Simulation summary

compound, case, functional, remark, segregation energy from a substitutional site in bulk Cu (negative if bound) (most stable site) [eV]
Co segregated at the Σ5 (310)[001] symmetric tilt grain boundary in fcc Cu, one solute atom per 0.81 nm², DFT-r2SCAN, this method missed its lab check, -0.10